Simulation summary

Formula, Space group, Case, Method, Remark, Result
tetragonal Rb3MnH5, "I4/mcm, tetragonal", "neutral V_{H} (1-fold site), 36-atom supercell", PBEsol+DMFT, not the ground state, largest long-lived d-shell local moment in the paramagnetic state 4.763 Bohr magnetons; maximum equal-time d-shell moment 4.790 Bohr magnetons
monoclinic Y3RhPd2InSn2, "Cm, monoclinic", "neutral Pd_{i}, 27-atom supercell", r2SCAN, -, average DOS within approximately ±0.4 eV of the Fermi level 0.449 states/eV per atom
rhombohedral KIBr2, "R-3m, rhombohedral", "(10-10)-oriented surface, thickness t = 9.1 Å", HISS, -, calculated smallest direct gap 3.311 eV
MgTi2Pt2CuZn2, P-4m2, "neutral Pt vacancy (8-fold site), 32-atom cell, from the pure elements", PBEsol, -, formation energy E_f 3.35 eV